Calculations on Ge3 Ni2 Pt2 Si1 [No. 6] (+3% biaxial strain parallel to (001), zero out-of-plane strain) with DFT (PBE) yield a N(E) within ~0.2 eV of EF of 0.366 states/eV per atom, a ΔE vs. the undeformed cell of 25.23 meV/atom and a mean in-plane normal stress in the tension-positive convention of 8.246 GPa.
With SCAN, we obtain for Ga1 O4 Tl1 Zn1 [No. 160] an electron effective mass m* of 0.16 m₀.
Calculations on Ba1 Ca1 O6 Ti2 [No. 123] (lattice fixed to that of BaSrTi2O6) with DFT (r2SCAN) yield an electron effective mass m* of 0.63 m₀.
Calculations on Al1 As3 Ga1 In1 [No. 156] with AM05 yield an elastic stiffness c33 of 129.5 GPa, an elastic stiffness c44 of 31.46 GPa, a Poisson's ratio (Voigt–Reuss–Hill average) of 0.262, an empirical Vickers hardness estimate of 5.413 GPa, a polycrystalline P-wave velocity of 4.789 km/s and a S-wave velocity of the polycrystalline material of 2.721 km/s.